At the r²SCAN+rVV10 level, cesium rhodium chloride (Cs2RhCl6) (space group I4/mmm) shows a spin polarisation of the current along its most favourable direction of 0.0 %, a maximum altermagnetic splitting ΔE_max of 0.00 eV, an average AM spin splitting of 0.000 eV and an energy by which the lowest altermagnetic ordering is favored over its best non-AM competitor of -6.5 meV per magnetic atom.
At the r²SCAN+U level, vanadium(IV) oxide (space group Pna2_1) shows a spin polarisation of the current along its most favourable direction of 0.0 %, a maximum altermagnetic splitting ΔE_max of 0.00 eV, an average AM spin splitting of 0.000 eV and an energy by which the lowest altermagnetic ordering is favored over its best non-AM competitor of -16.0 meV per magnetic atom.
According to r²SCAN, brown phase CuNd2BaO5 has a spin polarisation of the current along its most favourable direction of 0.0 %, a maximum altermagnetic splitting ΔE_max of 0.00 eV, an average AM spin splitting of 0.000 eV and an energy by which the lowest altermagnetic ordering is favored over its best non-AM competitor of -1.5 meV per magnetic atom.
According to r²SCAN, manganese cobalt hydride (Mn2CoH7) (space group C2) has a spin polarisation of the current along its most favourable direction of 0.0 %, a maximum altermagnetic splitting ΔE_max of 0.00 eV, an average AM spin splitting of 0.000 eV and an energy by which the lowest altermagnetic ordering is favored over its best non-AM competitor of -1.1 meV per magnetic atom.
At the r²SCAN level, LiRuF4 (space group P21/c) shows a spin polarisation of the current along its most favourable direction of 0.0 %, a maximum altermagnetic splitting ΔE_max of 0.00 eV, an average AM spin splitting of 0.000 eV and an energy by which the lowest altermagnetic ordering is favored over its best non-AM competitor of -7.3 meV per magnetic atom.
According to r²SCAN, lithium ruthenium fluoride (Li2RuF6) (space group P4_2/mnm) has a spin polarisation of the current along its most favourable direction of 0.0 %, a maximum altermagnetic splitting ΔE_max of 0.00 eV, an average AM spin splitting of 0.000 eV and an energy by which the lowest altermagnetic ordering is favored over its best non-AM competitor of -0.7 meV per magnetic atom.
According to r²SCAN+U, CrVF5 (space group C2/c) has a spin polarisation of the current along its most favourable direction of 0.0 %, a maximum altermagnetic splitting ΔE_max of 0.00 eV, an average AM spin splitting of 0.000 eV and an energy by which the lowest altermagnetic ordering is favored over its best non-AM competitor of -6.5 meV per magnetic atom.
At the r²SCAN+rVV10 level, CsCr2OS2 (space group Pmma) shows a spin polarisation of the current along its most favourable direction of 28 %, a maximum altermagnetic splitting ΔE_max of 0.28 eV, an average AM spin splitting of 0.052 eV and an energy by which the lowest altermagnetic ordering is favored over its best non-AM competitor of 1.8 meV per magnetic atom.
At the r²SCAN level, Cu2WCl6 (space group P21/c) shows a spin polarisation of the current along its most favourable direction of 0.0 %, a maximum altermagnetic splitting ΔE_max of 0.00 eV, an average AM spin splitting of 0.000 eV and an energy by which the lowest altermagnetic ordering is favored over its best non-AM competitor of -12.9 meV per magnetic atom.
At the r²SCAN+U level, calcium manganese oxide (Ca5MnO6) (space group C2/m) shows a spin polarisation of the current along its most favourable direction of 0.0 %, a maximum altermagnetic splitting ΔE_max of 0.00 eV and an average AM spin splitting of 0.000 eV.
According to r²SCAN+rVV10, FeMnCuTl2S4 (space group P4_222) has a spin polarisation of the current along its most favourable direction of 0.0 %, a maximum altermagnetic splitting ΔE_max of 0.00 eV, an average AM spin splitting of 0.000 eV and an energy by which the lowest altermagnetic ordering is favored over its best non-AM competitor of -0.4 meV per magnetic atom.
According to r²SCAN, V2OS2 (space group I4/mmm) has a spin polarisation of the current along its most favourable direction of 0.0 %, a maximum altermagnetic splitting ΔE_max of 0.00 eV, an average AM spin splitting of 0.000 eV and an energy by which the lowest altermagnetic ordering is favored over its best non-AM competitor of -1.2 meV per magnetic atom.
At the r²SCAN+U level, lithium vanadium oxyfluoride (space group P-3m1) shows a spin polarisation of the current along its most favourable direction of 0.0 %, a maximum altermagnetic splitting ΔE_max of 0.00 eV and an average AM spin splitting of 0.000 eV.
According to r²SCAN+U, iron titanium fluoride (FeTiF6) (space group P-1) has a spin polarisation of the current along its most favourable direction of 0.0 %, a maximum altermagnetic splitting ΔE_max of 0.00 eV and an average AM spin splitting of 0.000 eV.
At the r²SCAN+U level, dysprosium manganite (space group Pnma) shows a spin polarisation of the current along its most favourable direction of 0.0 %, a maximum altermagnetic splitting ΔE_max of 0.00 eV, an average AM spin splitting of 0.000 eV and an energy by which the lowest altermagnetic ordering is favored over its best non-AM competitor of -4.3 meV per magnetic atom.
According to r²SCAN+U, NiVO5P (space group C2/c) has a spin polarisation of the current along its most favourable direction of 0.0 %, a maximum altermagnetic splitting ΔE_max of 0.00 eV and an average AM spin splitting of 0.000 eV.
At the r²SCAN+rVV10 level, Co2(AsO4)F (space group I41/amd) shows a spin polarisation of the current along its most favourable direction of 0.0 %, a maximum altermagnetic splitting ΔE_max of 0.00 eV, an average AM spin splitting of 0.000 eV and an energy by which the lowest altermagnetic ordering is favored over its best non-AM competitor of -0.4 meV per magnetic atom.
At the r²SCAN level, yttrium iron telluride (Y5Fe2Te2) (space group Cmcm) shows a spin polarisation of the current along its most favourable direction of 0.0 %, a maximum altermagnetic splitting ΔE_max of 0.00 eV and an average AM spin splitting of 0.000 eV.
At the r²SCAN level, LiMn2CuAs2 (space group P4/nmm) shows a spin polarisation of the current along its most favourable direction of 0.0 %, a maximum altermagnetic splitting ΔE_max of 0.00 eV, an average AM spin splitting of 0.000 eV and an energy by which the lowest altermagnetic ordering is favored over its best non-AM competitor of -2.1 meV per magnetic atom.
According to r²SCAN, libethenite basic copper phosphate has a spin polarisation of the current along its most favourable direction of 0.0 %, a maximum altermagnetic splitting ΔE_max of 0.00 eV, an average AM spin splitting of 0.000 eV and an energy by which the lowest altermagnetic ordering is favored over its best non-AM competitor of -2.9 meV per magnetic atom.
According to r²SCAN, VNa2S2F (space group P-3m1) has a spin polarisation of the current along its most favourable direction of 0.0 %, a maximum altermagnetic splitting ΔE_max of 0.00 eV and an average AM spin splitting of 0.000 eV.
At the r²SCAN+U level, CrTiO3 (space group Cc) shows a spin polarisation of the current along its most favourable direction of 0.0 %, a maximum altermagnetic splitting ΔE_max of 0.00 eV, an average AM spin splitting of 0.000 eV and an energy by which the lowest altermagnetic ordering is favored over its best non-AM competitor of -10.1 meV per magnetic atom.
According to r²SCAN, vanadium(IV) oxychloride (space group Imm2) has a spin polarisation of the current along its most favourable direction of 0.0 %, a maximum altermagnetic splitting ΔE_max of 0.00 eV and an average AM spin splitting of 0.000 eV.
According to r²SCAN+rVV10, rock-salt manganese(II) selenide has a spin polarisation of the current along its most favourable direction of 0.0 %, a maximum altermagnetic splitting ΔE_max of 0.00 eV and an average AM spin splitting of 0.000 eV.